Simulation summary

harmonic transition-state theory on RPBE//rev-vdW-DF2 run on reaction Rh(acac)(cod)* → Rh(cod)* + acac* on Rh(211) precovered with 11.2 B per nm², 1.78 nm² cell, acac: acetylacetonate, cod: 1,5-cyclooctadiene (remark: may be too fast, as any rise to the separated fragments isn't counted) finished: log10 of the probability of reaction per surface impingement from the gas at 300 °C = -10.4
r²SCAN run on Sb_Si at the coincidence-site interface between C54 TiSi2(001) and TiN(111) terminated by N, 1 solute per 1.38 nm², 7:19 surface-cell coincidence, twist 4.2°, TiN strain -3.1% and -3.6%, axes set so that a < b < c (remark: not checked against measurements; an idealized interface, with no sites tried inside the TiN; the host has moments that may be an artifact; the conductor would break within itself first; the fracture surfaces are metastable) finished: fracture-surface segregation energy of a substitutional solute relative to bulk TiSi2, solute on the TiSi2 side (negative if bound) = -2.16 eV
r²SCAN run on MgO in Fm-3m, substitutional Re on the Mg site, defect charge of -1 finished: direction-independent on-site spring constant k of rhenium = 24.6 eV/Å²
r2SCAN+rVV10 run on α-cristobalite SiO2(101) with 4.9 single silanols per nm², band of the bend of OH bonded to La and Si (mixed with the Si-O stretch of OH bonded to La and Si; the 2nd highest in wavenumber of 3 such; one mode per cell) at the reacting site after the step La-O-H* + HfCl4 → La-O-HfCl3* + HCl (earlier: LaCp3 binds at O-H and loses Cp as CpH, then H2O replaces the grafted group's Cp with OH, releasing CpH (twice)), 1.6 nm² cell (remark: not checked against measurements; the product may have lower forms) finished: IR intensity per cell with the field normal to the surface = 6.3 km/mol
PBEsol ΔSCF on r2SCAN+rVV10 geometries run on bare (110) face of GaAs, surface Ga atom (bonded to 2 As, and to F of the adsorbate; 0.3 Å below the adsorbate-free surface's top heavy atom) beside reacted NF3 (split into FN (on As and Ga) and 2 × F (on Ga)), adsorption density 0.74 nm⁻² (remark: its lab check passed, but had no case like this; other products may be lower) finished: Ga 2p3/2 BE shift from the substrate signal = 0.32 eV
r2SCAN+rVV10 run on unsupported 10-cation-layer (111) slab cleaved from ferroelectric o-Hf0.5Zr0.5O2 (Pca21), c as the polar axis, Hf and Zr alternating plane by plane, 45 Å² slab cell with 1 × (F replacing O on its negative face plus F⁻ added on its positive face) (remark: not checked against measurements) finished: average bond length of 4-fold coordinated O at the positive polar surface = 2.18 Å, mean Bader charge of 4-coordinate oxygen at the positively polarised face = -1.35 e
r2SCAN+rVV10 run on pristine rutile GeO2(110) after adsorption of 0.9 HCl/nm², surface area of 1.07 nm² per cell (remark: from a provisional projection; sensitive to the slab's thickness) finished: avg. ICOHP (Ge–O back bonds, intact), before modification, surface Ge binding 1 added Cl = -6.25 eV, bond-averaged ICOHP for intact back bonds from surface Ge with 1 added Cl to neighboring O, after modification = -5.26 eV
PBEsol ΔSCF on r2SCAN+rVV10 geometries run on bare AlN(10-10), C atom (bonded to H, 2 C and Ru; one of 7 alike) of intact adsorbed Ru(EtCp)2, coverage 0.59 per nm² (remark: its lab check passed, but had no case like this; partly dissociated, with a bond stretched by over 18%) finished: C 1s core-level binding energy (CLBE, from the surface's pre-adsorption vacuum level, aligned to one measured peak) = 289.50 eV
HSE06 ΔSCF run on SiO2/4H-SiC stack with (0001) and (000-1) interfaces (model 2), C atom (bonded to 1 H at 1.09 Å, 1 C at 1.68 Å and 2 Si at 1.86 Å; 0.5 Å from the defect's centre; 0.1 Å into the amorphous SiO2 from the interface at the Si face (0001) of 4H-SiC) at a C dangling bond (backed by three Si, a C adatom over a second-layer C) with added H (charge +2; 0.5 Å into the amorphous SiO2 from the interface at the Si face (0001) of 4H-SiC) in a stack (remark: atoms' shifts narrowly missed their lab check; one small model of the interface; the defect has rebonded away from its first site) finished: C 1s BE shift vs. the same atom without the defect = 2.40 eV
PBEsol ΔSCF on HSE06 geometries run on all-amorphous Al2O3-on-SiO2 stack, O atom (bonded to 3 Al at 1.81 to 1.88 Å; 1.8 Å from the defect's centre; 3.6 Å into the amorphous Al2O3 from the interface) at an O vacancy (charge +2; 5.2 Å into the amorphous Al2O3 from the interface) in a stack (remark: atoms' shifts narrowly missed their lab check; one small model of the interface; includes a wider rearrangement of the stack) finished: O 1s core-level shift with respect to the mean binding energy in the interior of a-Al2O3 without the defect = 1.43 eV, initial-state O 1s CLS vs. the mean line of the defect-free a-Al2O3 interior = 1.53 eV, O 1s binding energy shift arising from final-state effects, relative to the average line inside the amorphous Al2O3 in the absence of the defect = -0.10 eV
G0W0@ωB97X-D3(BJ)//ωB97X-D3(BJ) run on gaseous ScMe2(OH), name: hydroxodimethylscandium (remark: not checked against measurements) finished: binding energy of the occupied level numbered 1 from the HOMO, degenerate sets counted once = 8.9 eV, binding energy of the occupied level numbered 2 from the HOMO, degenerate sets counted once = 9.6 eV, binding energy of the occupied level numbered 3 from the HOMO, degenerate sets counted once = 11.7 eV, binding energy of the occupied level numbered 4 from the HOMO, degenerate sets counted once = 13.2 eV, binding energy of the occupied level numbered 5 from the HOMO, degenerate sets counted once = 16.4 eV, binding energy of the occupied level numbered 6 from the HOMO, degenerate sets counted once = 21.0 eV
r²SCAN run on single interstitial Ga atom in a-LaAlO3, charge state q = 0, lowest-energy site per supercell, averaged over supercells (remark: a learned potential made the glass; charge or spin leaves the guest in some cells) finished: Bader effective charge of Ga, positive for electron loss = 0.48 e, total magnetisation = 1 Bohr magnetons
LAK on r2SCAN geometries run on tungsten-doped TiO2 in the anatase (I41/amd) structure (W on 3.12% of Ti sites, 9.1×10²⁰ W atoms per cm³), neutral dopants arranged periodically, fixed undoped r2SCAN cell, without spin-orbit interaction (remark: the same calculation in HSE06 missed its lab check) finished: rigid-band electron optical effective mass of the undoped host at equal carrier density = 1.14 mₑ, rigid-band unscreened plasma energy of the pristine host at equal electron density = 1.49 eV
r²SCAN run on amorphous In-Ga-Zn-O (In:Ga:Zn = 4:1:1), O atom (bonded to 1 In, 1 Ga and 1 Zn; 3.17 Å from the defect) at an O vacancy holding one H (charge +1; as H on metal; the missing O was bonded to 2 In, 1 Ga and 1 Zn; nearest metals Ga at 1.6 Å, Zn at 2.1 Å, In at 2.4 Å, In at 2.5 Å and Ga at 3.2 Å) (remark: such values missed their lab check; a learned potential made the glass) finished: oxygen-17 quadrupolar coupling C_Q = 5.21 MHz, electric field gradient asymmetry parameter = 0.64
LAK on r2SCAN+rVV10 geometries run on hafnium-doped 2H-WSe2 (P63/mmc) at a doping level of 6.7×10²⁰ atoms/cm³ (4.17% W-site substitution), ordered uncharged dopants in a bulk layered crystal, r2SCAN+rVV10-optimized lattice of the undoped material, spin-orbit effects ignored (remark: the same calculation in HSE06 missed its lab check; the sampled k-points may miss some valleys) finished: m*_opt (undoped host + jellium, same hole concentration) = 0.842 mₑ, unscreened plasma energy E_p of the host crystal with the same hole density compensated by jellium instead of dopant ions = 1.48 eV
r2SCAN on r2SCAN+rVV10 geometries run on aminated monoclinic HfO2(001), with 3.8 bridging NH2 and 3.8 bridging OH per nm², surface Hf atom (bonded to 5 O and N, and to O of the adsorbate; 1.2 Å below the adsorbate-free surface's top heavy atom) beside intact adsorbed H2O, coverage 0.95 per nm² (remark: the surface is metastable, as it has a lower form; at best metastable, as a reacted form is lower) finished: ground-state QTAIM charge of Hf = 2.61 e, Q_Bader of Hf (final state, incl. core-hole charge) = 2.75 e
BEEF-vdW on rescaled rev-vdW-DF2 geometries run on substitutional Sn at the Ti site 0.2 Å below the Si/Ti-terminated Ti5Si3(0001) surface (remark: the same calculation in rev-vdW-DF2 missed its lab check on pure metals) finished: formation energy of substitutional Sn on the Ti site (relative to bulk solid α-Sn and Ti) = 0.20 eV, E_seg (vs. equivalent site 5.1 Å deep, negative when this site is preferred) = -1.96 eV
PBEsol on r2SCAN+rVV10 geometries run on a shorted capacitor of polar (Pca21) HfO2 (001) between Ti-ended TiN(111) electrodes, 8 cation planes thick, rock-salt TiN strained to fit the film, abrupt single-domain model, polarization counted from cubic fluorite, polarized from bottom to top, with one O moved from the film's outermost layer into the electrode at the bottom interface, one per 79 Å², neutral cell (remark: the same calculation in r2SCAN+rVV10 missed its lab check; an electrode reconstructed; the defect may be spread over several sites; includes a slide or shear of the stack) finished: net energy of relocating that O atom into the electrode = 0.63 eV
r2SCAN molecular dynamics run on TiN(100) surface without adsorbates, one impact of a neutral 25 eV Ar atom, perpendicular impact aimed 0.63 Å off the topmost N and 1.49 Å off Ti 0.2 Å under the top, slab held at 0 K, depths counted downward from the highest host atom, negative above it (remark: one trajectory, not a mean) finished: total kinetic energy of the slab atoms after 1.2 fs = 0.00 eV, total kinetic energy of the slab atoms after 7.1 fs = 0.00 eV, total kinetic energy of the slab atoms after 13 fs = 0.00 eV, total kinetic energy of the slab atoms after 19.1 fs = 0.20 eV, total kinetic energy of the slab atoms after 26 fs = 3.05 eV, total kinetic energy of the slab atoms after 32.6 fs = 5.83 eV
r²SCAN run on amorphous indium-zinc oxide (1:1 In:Zn), O atom (bonded to 3 In and 1 Zn; 2.98 Å from the defect) at interstitial H (charge +1; as a hydroxyl; nearest metals Zn at 2.2 Å, In at 2.6 Å, In at 2.7 Å, In at 2.7 Å and In at 2.9 Å) (remark: such values missed their lab check; a learned potential made the glass) finished: oxygen-17 quadrupolar coupling C_Q = 3.46 MHz, electric field gradient asymmetry parameter = 0.84
r²SCAN run on diffusion of the pair of substitutional Cl and a vacancy on Ru sites along the Σ3 (112)[1-10] symmetric tilt grain boundary in CsCl-type RuAl (remark: not checked against measurements) finished: segregation energy relative to the same defect in bulk RuAl (negative = favourable) = -1.52 eV
optB86b-vdW run on two α-In2Se3-type In2S3 layers, the upper one fourfold side up and the lower one fourfold side down, sliding from AbBcA BaCcB to AbBcA CbAaC stacking, ε_biaxial = +4%, registry given bottom first, anions in caps (remark: not checked against measurements; this method probably binds layers somewhat too strongly; a change to the β form may be easier than sliding) finished: potential energy barrier for sliding one layer over the other = 31.14 meV per unit cell, interlayer sliding barrier per unit area = 2.206 meV Å⁻²
rev-vdW-DF2 run on Ni(tmeda)(C2H5)Cl adsorbed on Ni(111), tmeda: tetramethylethylenediamine (remark: some starts fell apart, so it may be short-lived) finished: maximum C–C bond distance in the adsorbate = 1.53 Å, largest C-N bond length inside the adsorbate = 1.49 Å, Ni–N bond length in the adsorbate = 2.26 Å, Ni–Cl bond length in the adsorbate = 2.27 Å
HSE06 run on hydrogen interstitial (H_i) in amorphous Sn-Zn oxide with Sn:Zn = 1:1, averaged over sites (remark: a learned potential made the glass; not checked against measurements) finished: lowest one-hop O–O proton transfer barrier, q = +1 = 0.69 eV